Crystal & Symmetry & System & Theory & Remark & Substitution energy [eV] \\
\hline
ordered Ge$_{0.5}$Si$_{0.5}$O$_{2}$ & P$\bar{4}$2$_{1}$m & Ga-for-Ge substitution (GaGe), 1/4 substitution & PET-OMAD-S+D3(BJ) (machine-learned potential) & - & 1.37 \\
GeNiPdSi & P2$_{1}$ & Pt-for-Ni substitution (PtNi), 1/8 substitution & AM05 & doubtful: it includes the strain energy of another functional's geometry & -0.03 \\
S$_{6}$TaTe$_{2}$W$_{3}$ & P3m1 & Sb-for-Te substitution (SbTe) (9-fold site), 1/6 substitution & PBE+D3(BJ) & - & 0.10 \\
As$_{2}$Ga$_{3}$P & P3m1 & S-for-P substitution (SP), 1/4 substitution & GGA-PBEsol & - & 0.40 \\
titanium nickel stannide (TiNiSn) & I$\bar{4}$m2 & Ir-for-Ni substitution (IrNi), +0.75% (001) epitaxial strain, dopant fraction 1/8 & vdW-DF2 & doubtful: it includes the strain energy of another functional's geometry & 0.00 \\
HAlO2 & Pa-3 & P substituting for O, 1 in 16 & PBE+D3 & doubtful: it includes the strain energy of another functional's geometry & 8.71 \\
MgIn2Se4 & R-3m & Ga substituting for Mg, 1 in 4 & rev-vdW-DF2 & - & 2.15 \\
NiZnAl4 & I422 & Fe substituting for Ni, 1 in 4 & GGA-PBEsol & - & 0.55 \\